According to DFT (PBE), rhombohedral Pr₂Zn₁₇ (R3̄m) (remark: 4f levels left out) has a computed band gap of 0.00 eV.
According to DD-r²SCANH with spin-orbit coupling, tetragonal Pb₃O₄ (P4₂/mbc) has a computed band gap of 2.59 eV. When it is measured, the band gap is 2.14 eV (red lead).
According to r²SCAN+U+rVV10, Cs2NiCl5 (P4/mmm) has a computed band gap of 0.65 eV.
According to r²SCAN+rVV10, orthorhombic GaCl (Cmcm) has a computed band gap of 1.39 eV.
According to DFT (r2SCAN), orthorhombic BeSiN₂ (Pca2₁) has a computed band gap of 5.07 eV.
According to GW (G0W0 from r²SCAN), cubic NaBa₂TcO₆ (Fm3̄m) has a computed band gap of 2.69 eV.
According to DFT (r2SCAN), Li7Sb3S11 (P1) has a computed band gap of 1.57 eV.
According to r²SCAN+rVV10, tetragonal AgPN₂ (I4̄m2) has a computed band gap of 1.34 eV.
At the r²SCAN+U level, rhombohedral Mn₂GeRuO₆ (R3) shows a computed band gap of 0.00 eV.
At the r²SCAN+rVV10 level, monoclinic YBi₂O₃Cl₃ (P2₁/m) shows a computed band gap of 3.66 eV.
At the hybrid DFT (HSE06) level, rhombohedral CsVF₆ (R3̄) shows a computed band gap of 5.18 eV.
According to DFT (r2SCAN), rhombohedral VFeCoBe (R3̄m) has a computed band gap of 0.00 eV.